According to r2SCAN meta-GGA, monoclinic lead manganese tungstate (C2/m, #12) has a calculated electronic band gap of 0.73 eV.

According to DFT-LDA, rhombohedral PbHfS3 (R3c, #161) (biaxial ε_∥ = -0.8%, (0001) plane) has an electron effective mass m* of 0.37 mₑ.